Computed values

Calculations on an O atom (neighbours Zn at 1.92 Å (which has 4 O), Zn at 1.94 Å (4 O), Zn at 2.04 Å (4 O), Zn at 2.11 Å (5 O)) in amorphous In-Zn oxide (In:Zn = 1:5) (defect-free, quenched sample 5, 1 eV broadening, energy scale calibrated to ZnO's measured peak) with LAK with a full core hole on r²SCAN geometries (remark: not checked against measurements; a learned potential made the glass) yield a peak absorption cross section at the oxygen K edge (1st peak out of 2) of 1.04 Mb and an O K-edge absorption cross section at the 2nd of 2 peaks of 0.43 Mb. With HSE06 hybrid DFT, we obtain for the Cu_i–Sc_Hf center in monoclinic hafnium dioxide (M_tot = 0 μ_B at q = 0, M_tot = 1 μ_B at q = -1, metastable state at q = 0) (remark: one charge is never the lowest (negative U); the host also self-traps holes; such energies were too low in their lab check) a vertical emission energy for radiative hole capture at charge state -1 of 3.91 eV. With ωB97X-D3(BJ), we obtain for the exchange reaction Ta(CH3)3Cl2(g) + SiCl(CH3)3(g) → Ta(CH3)2Cl3(g) + Si(CH3)4(g) a length of the newly formed Ta–Cl bond in the first product of 2.32 angstrom, a Mayer bond order of the new Ta-Cl bond in the first product of 1.13, a Hirshfeld atomic charge of tantalum in product 1 of 0.65 e, a d(Si–C) of the new bond in the second product of 1.88 angstrom, a Mayer bond index for the Si-C bond formed in the second product of 1.12 and a Hirshfeld charge on Si in the second product of 0.39 e. With HSE06 on r²SCAN geometries, we obtain for an In atom (bonded to 6 O; 3.80 Å from the defect) at an O vacancy (charge +2; the missing O was bonded to 1 In, 2 Ga and 1 Zn; nearest metals In at 2.1 Å, Zn at 2.3 Å, Ga at 2.4 Å, Ga at 2.4 Å and In at 2.8 Å) in amorphous 1:3:2 indium-gallium-zinc oxide (remark: such values missed their lab check, which had only other elements; a learned potential made the glass) a ¹¹⁵In NMR quadrupolar coupling parameter C_Q of 52 MHz. Calculations on the band of the umbrella of CH3 bonded to three Ru (one mode per cell) at the reacting site before the step Me* → CH2* + H* (earlier: Me is adsorbed alone) on bare Ru(0001) (1.0 nm² cell) with r²SCAN+rVV10 (remark: such values missed their lab check in r2SCAN+rVV10) yield a ν̃_harm of 1190 1/cm and a harmonic wavenumber ν̃ of the deuterated analogue (D instead of H) of 894 1/cm. With TASK on r²SCAN geometries, we obtain for Ti-doped ZnO (P63mc, 6.25% of Zn sites substituted, 2.6×10²¹ cm⁻³) (q = 0 dopants in a periodic supercell, undoped-host r2SCAN lattice parameters, site symmetry Cs, scalar-relativistic) (remark: the same calculation in HSE06 missed its lab check; another form is close in energy, and other methods may prefer it) a c-axis electron conductivity mass of the pristine host under equivalent rigid-band n-type doping of 0.545 mₑ and an optical effective mass perpendicular to the c axis (undoped host, rigid bands, same electron concentration) of 0.567 mₑ. Calculations on the elementary step Cu(hfac)(cod)* → Cu(cyclo[CCH2CH2CHCHCH2CH2CH])(hfac)* + H* on θ-CuAl2(001) (Al termination) precovered with 1.6 CH3CH(CH2)CH3/nm² (1.83 nm² cell, cod: 1,5-cyclooctadiene, hfac: hexafluoroacetylacetonate) with harmonic transition-state theory on rev-vdW-DF2 (remark: this method missed its lab check on clean surfaces' barriers; the surface itself rearranges; an adsorbed state may be short-lived; it may split as it lands; the layer has a lower arrangement that the search missed; the barrier may be too high, as the path starts above the reactants' lowest state; the barrier may be too low, as DFT didn't follow the whole path; may be too fast, as any rise to the separated fragments isn't counted) yield a log10 of the forward rate constant in s⁻¹ at 200 °C of 3.1, a log10 of the forward rate constant in s⁻¹ at 300 °C of 4.7 and a log10 of the forward rate constant in s⁻¹ at 400 °C of 5.9. With HSE06 hybrid DFT, we obtain for the Ge_Al–Be_Al center in aluminum nitride (AlN) (charge +1, spin 1/2, about C1 symmetry, nucleus: Al with 4 N at 1.86 to 1.90 Å, 1.88 Å from the atom with the most spin) a quadrupole coupling constant CQ(²⁷Al) of -4.00 MHz, an asymmetry parameter η of 0.47, a Voronoi spin population of the atom of -0.001 electrons, a s contribution to the site's PAW-sphere spin magnetisation of -0.003 electrons, a Np↑ − Np↓ in the atom's PAW sphere of -0.005 electrons and a Nd↑ − Nd↓ in the atom's PAW sphere of 0.004 electrons. With DD-PBE0 on HSE06 geometries, we obtain for the H_i–N_O center in cubic yttrium(III) oxide in Ia-3 (charge +1, spin 1/2, about C1 symmetry, nucleus: Y with 5 O at 2.19 to 2.29 Å, 1 H at 2.43 Å and 1 N at 2.44 Å, 2.44 Å from the atom with the most spin) (remark: this charge is never the stable one; the isotropic part lacks core polarization) a ⁸⁹Y Fermi contact coupling a_iso of -20.2 MHz and an axial component b of the ⁸⁹Y hyperfine tensor (where A∥ = a + 2b) of -7.92 MHz. Calculations on Re adatom on free-standing h-BN monolayer with one 90°-rotated bond (Stone-Wales defect) with r²SCAN+rVV10 (remark: this method missed its lab check) yield a saddle-point energy for permeation relative to the free atom of 0.20 eV, a saddle-point energy for Re permeation through the sheet, relative to bulk Re of 8.16 eV and a ΔETS for passing through the sheet (ref. adatom on pristine sheet) of 0.42 eV. Calculations on a substitutional chlorine impurity (Cl_O) in an amorphous oxide of Ga and Zn in the atomic ratio 5:1 (O position with first-shell Ga at 1.81, 1.92 Å and Zn at 2.02 Å in the undefected host, EF at the CB minimum, (1/2)Cl2 and (1/2)O2 as energy references) with HSE06 (relaxed in HSE06) (remark: a learned potential made the glass; not checked against measurements; one site in one model) yield a ΔEf (charge +1) of 2.78 eV. With HSE06 ΔSCF, we obtain for an O atom (bonded to 3 Zr at 2.04 to 2.48 Å; 2.4 Å from the defect's centre; 3.7 Å into the amorphous Hf0.5Zr0.5O2 from the SiO2/Hf0.5Zr0.5O2 interface nearest the channel's lower face) at an O vacancy (charge 0; 2.8 Å into the amorphous Hf0.5Zr0.5O2 from the SiO2/Hf0.5Zr0.5O2 interface nearest the channel's lower face) in a stack of Hf0.5Zr0.5O2/SiO2 on Si(001) (remark: atoms' shifts narrowly missed their lab check; one small model of the interface) an O 1s CLS vs. the same atom with the defect absent of -0.06 eV. Calculations on the reaction Rh(EtCp)(cod)* → Rh(cod)* + (EtCp)* on Rh(111) precovered with 7.6 O per nm² (1.57 nm² cell, cod: 1,5-cyclooctadiene) with rev-vdW-DF2 (remark: this method missed its lab check on clean surfaces' barriers; the layer has a lower arrangement that the search missed; the layer rearranges into a higher form than its reference, and a lower one may exist; the search may have missed a lower arrangement of the layer; the clean surface's value is doubtful; the saddle is mainly another motion than the bond's breaking; it binds differently on the clean surface) yield a transition-state energy relative to that on the clean surface, both referenced to the gas phase of 0.82 eV. Calculations on a Fe_i center in gallium(III) arsenide (GaAs) (M_tot = 4 μ_B at q = +2, M_tot = 3 μ_B at q = +1, metastable state at q = +1) with r2SCAN meta-GGA (remark: such values missed their lab check) yield an energy released on relaxing charge state +2 from the equilibrium geometry of charge state +1 to its own of 0.14 eV, a Huang–Rhys factor in charge state +2, starting from the geometry of charge state +1 of 9.2, an accepting-mode phonon energy ħΩ for charge state +2, along the +2/+1 configuration coordinate of 14 meV, an energy released on relaxing charge state +1 from the equilibrium geometry of charge state +2 to its own of 0.14 eV, a Huang–Rhys factor in charge state +1, starting from the geometry of charge state +2 of 9.0 and an accepting-mode phonon energy ħΩ for charge state +1, along the +2/+1 configuration coordinate of 14 meV. Calculations on SiMe3(NMe2) adsorbed on Si(111), with one F on each top Si atom (molecular adsorbate, areal density 0.87 nm⁻²) with r²SCAN+rVV10 (remark: the gap nearly closes, so it's sensitive to the cell and method; an idealized termination) yield a minimum nonbonded H(ads)···F(surf) distance of 2.53 angstrom. Calculations on the oxygen monovacancy (V_O) in rutile germanium oxide (charge-neutral) with HSE06 hybrid DFT (remark: a lower structure may have been missed; this charge state may not be the stable one) yield a d(vac–Ge) for the 2 Ge atoms closest to the vacancy of 1.77 angstrom and a distance of the 3rd closest germanium atom from the vacancy center of 2.07 angstrom. With HSE06 ΔSCF on r²SCAN geometries, we obtain for a Ga atom (neighbours O at 1.86, 1.86, 1.96, 1.97 and 1.99 Å; nearest metal Zn at 2.87 Å; 3.83 Å from the defect) at an O vacancy (charge +2; the missing O was bonded to 2 Ga and 1 Zn; nearest metals Ga at 2.2 Å, Zn at 2.5 Å, Ga at 2.9 Å, Ga at 3.0 Å and Ga at 3.2 Å) in amorphous 1:4:1 indium-gallium-zinc oxide (remark: not checked against measurements; a learned potential made the glass; includes a lasting rearrangement of the glass; without the cell's charged background, about 0.2 eV higher per unit of positive charge) a Ga 2p binding energy relative to the average for gallium in the defect-free film of -0.69 eV. Calculations on layered hexagonal (held flat) GaN with Be on 12.5% of the cation sites and Ti on 12.5% of the cation sites (stress-free, one quasi-random Ga36Be6Ti6N48 cell) with HSE06 on r²SCAN+rVV10 geometries (remark: this method missed its lab check) yield a computed energy gap (counting any defect levels) of 2.43 eV. With r²SCAN+rVV10, we obtain for a free-standing HfO2 slab (parent phase: monoclinic P21/c, orientation: (-111), cation layers: 6) (2 H2O adsorbed on each face and 2 La for Hf with 1 V_O, all per 44 Å² cell, dopants in the first cation plane at a face) (remark: not checked against measurements; includes a lasting rearrangement of the host) an average effective coordination number of La of 5.8, an average La–ligand distance in the first coordination shell of 2.391 angstrom, a mean net atomic charge of La from Bader analysis of 2.16 e, a minimum La–La separation of 3.64 angstrom, a d_min(La–V_O) of 3.47 angstrom and an average change in host bond vectors far from the dopant sites of 0.01 angstrom. With RPBE//rev-vdW-DF2, we obtain for the reaction CH3OH* → CH3* + OH* on Ir(111) precovered with 1.9 (Cp) per nm² (1.61 nm² cell) (remark: the layer has a lower arrangement that the search missed; it binds differently on the clean surface; the clean surface's cell may differ in width) a transition-state energy relative to that on the clean surface, both referenced to the gas phase of -0.07 eV. Calculations on Co on Si's site in 3C-SiC in F-43m (3C polytype, charge -2, spin 3/2, about Td symmetry, nucleus: Co with 4 C at 2.02 Å, part of the defect and with the most spin) with HSE06 hybrid DFT (remark: transition-metal guests' couplings missed their lab check; the orbital term is left out, and may be large) yield an A_iso(⁵⁹Co) of -82.4 MHz and a ⁵⁹Co dipolar hyperfine term A_dip (A∥ = A_iso + 2A_dip) of 0.00 MHz. Calculations on a Tc_Sn center in rutile stannic oxide (net magnetization 1 μB (q = +2), 2 μB (q = +1)) with HISS (remark: such values missed their lab check) yield an energy released on relaxing charge state +2 from the equilibrium geometry of charge state +1 to its own of 0.90 eV, a Huang–Rhys factor in charge state +2, starting from the geometry of charge state +1 of 16, an accepting-mode phonon energy ħΩ for charge state +2, along the +2/+1 configuration coordinate of 48 meV, an energy released on relaxing charge state +1 from the equilibrium geometry of charge state +2 to its own of 0.89 eV, a Huang–Rhys factor in charge state +1, starting from the geometry of charge state +2 of 16 and an accepting-mode phonon energy ħΩ for charge state +1, along the +2/+1 configuration coordinate of 48 meV. Calculations on interstitial H near the interface of Si3N4 with Al0.25Ga0.75N of either polarity (N-face Al0.25Ga0.75N(000-1)/a-Si3N4 interface 2, 0.1 Å inside the Si3N4, first shell of 1 N for defect charge +1 and 1 Si for -1) with HSE06 hybrid DFT (remark: one site in one model; a metastable level; the H stays a proton, with its electrons on the stack's own atoms; this method missed its lab check) yield an Et − Ev (0/-1), a-Si3N4 of 2.18 eV and a conduction band minimum of amorphous Si3N4 minus the (0/-1) charge transition level of 2.27 eV. With binary-encounter-Bethe (BEB) theory on G0W0 levels//ωB97X-D3(BJ), we obtain for gaseous CH2FCH=CH2 (name: 3-fluoropropene) (remark: not checked against measurements) an electron-impact TICS at 12 eV of 0.212 Å², an electron-impact TICS at 15 eV of 0.809 Å², an electron-impact TICS at 20 eV of 2.40 Å², an electron-impact TICS at 30 eV of 5.20 Å², an electron-impact TICS at 50 eV of 7.78 Å² and an electron-impact TICS at 70 eV of 8.54 Å².